{"compound": "Nb₂VTaO₁₀", "space_group": "No. 8", "system": "10 GPa", "method": "rSCAN", "calculated VBM–CBM gap [eV]": 1.79}
{"compound": "CuThNaS₃", "space_group": "No. 63", "method": "GGA-PBEsol", "cell volume per atom [Å³/atom]": 21.9}
{"compound": "Na2Ag8Te3Se3", "space_group": "Pmm2", "method": "GGA-PBEsol", "ΔEf [eV per atom]": -0.20}
{"compound": "Zr₂Ni₄Si₄Ge", "space_group": "No. 72", "method": "GGA-PBE", "unit-cell parameter a [Å]": 7.471, "unit-cell parameter b [Å]": 15.65, "lattice parameter c [Å]": 5.267}